- Pt2Si2TiZr (space group #115), -1.5% biaxial strain in the (001) plane: PET-OMAD-S (machine-learned potential) frequency of the lowest Γ-point optical mode (negative values denote imaginary frequencies) 99.04 cm^-1
- AlCo2Si2 (space group #164): DFT (PBEsol) ρλ along the c-axis 20.90 10⁻¹⁶ Ω m²
- stannite Cu2CdSiTe4 (space group I-42m), -3% uniaxial strain along [100], other dimensions held: r2SCAN meta-GGA E(ε) − E(0) 6.076 meV/atom, longitudinal stress in uniaxial tension (+) or compression (−) -2.354 GPa
- NTiW (space group #10): DFT (PBEsol) volume per atom 12 Å³ per atom